Computed values

* amorphous gallium-zinc oxide (2:1 Ga:Zn), O atom (bonded to 1 Ga and 2 Zn at 1.81 to 1.96 Å), quenched structure 5, no defects: DFT (r2SCAN) (remark: such values missed their lab check; a learned potential made the glass) ¹⁷O quadrupolar coupling constant C_Q 5.07 MHz, electric field gradient asymmetry parameter 0.76
* amorphous In-Ga-Zn oxide (In:Ga:Zn = 1:2:1), O atom (bonded to 1 In and 2 Ga; 3.09 Å from the defect) at an O vacancy (charge 0; the missing O was bonded to 2 In and 1 Ga; nearest metals Zn at 1.5 Å, Ga at 1.8 Å, In at 2.2 Å, In at 2.4 Å and In at 3.7 Å): LAK on r2SCAN geometries (remark: such values missed their lab check; a learned potential made the glass) ¹⁷O quadrupolar coupling constant C_Q 5.45 MHz
* amorphous indium-zinc oxide (5:1 In:Zn), O atom (bonded to 3 In and 1 Zn at 2.04 to 2.45 Å), quenched structure 4, no defects: HSE06 on r2SCAN geometries (remark: such values missed their lab check; a learned potential made the glass) ¹⁷O quadrupolar coupling constant C_Q 4.62 MHz
* amorphous gallium-zinc oxide (1:5 Ga:Zn), O atom (bonded to 4 Zn at 1.94 to 2.01 Å), quenched structure 6, no defects: HSE06 on r2SCAN geometries (remark: such values missed their lab check; a learned potential made the glass) ¹⁷O quadrupolar coupling constant C_Q -1.98 MHz